Calculated properties

At the BEEF-vdW level, MnSbTe (P21/c) shows a density of states within about 0.4 eV of the Fermi level of 0.631 states/eV per atom, a spin polarisation near the Fermi level of -58.60 % and a largest spin moment on one atom of 1.672 μB.

At the hybrid DFT (HSE06) level, the (100) facet of BaMgCuAs2 (#119) (8.4 Å film) shows a density of states within about 0.2 eV of the Fermi level of 0.169 states/eV per atom.

According to DFT (r2SCAN), the point defect Pt_Al (site 2 of 2) in Al4Zr2C5 (#166) (25% Pt) has a density of states within about 0.4 eV of the Fermi level of 0.150 states/eV per atom.

At the GAM level, the (110) facet of post-perovskite calcium iridate (6.0 Å film) shows a density of states within about 0.2 eV of the Fermi level of 0.426 states/eV per atom and a spin polarisation near the Fermi level of 18.37 %.

According to PBEsol+SOC, the point defect Mn_Cu in delafossite copper gallium oxide (25% Mn) has a net spin moment of the cell of 4.031 μB, a largest spin moment on one atom of 3.765 μB and a largest orbital moment on one atom, in size of 0.018 μB.

According to DFT (PBEsol), Ba2Sr2Pd2Au (#160) has a formation energy of -0.45 eV per atom.

At the DFT (PBEsol) level, a neutral Co vacancy (site 7 of 7) in PdCo7Si2Ge2 (Pm) (24-atom cell) shows a density of states within about 0.4 eV of the Fermi level of 0.966 states/eV per atom, a spin polarisation near the Fermi level of -15.17 %, a net spin moment of the cell of 4.022 μB and a largest spin moment on one atom of 0.850 μB.

At the DFT (r2SCAN) level, La2ZnGa2 (#12) shows a lattice constant a of 10.89 Å, a lattice constant b of 4.643 Å, a lattice constant c of 11.14 Å, a density of 6.506 g/cm³, a mean distance to the nearest neighbour of 2.856 Å and a β of the conventional cell of 119.0 °.